Interstitial Li (Li_{i}) in AgHg2GaS4 in I-42m, #121 was studied in the study of a defect (r²SCAN, against HSE06's band edges), where its ΔEf of the defect at midgap under optimal growth conditions for its formation equals 0.22 eV and its interstitial E_f at EF = Eg/2 (elemental chemical potential) equals -2.03 eV.
Within r²SCAN+rVV10, MgZrO3 in R32, #155 is found to have a bulk modulus B of 166 GPa.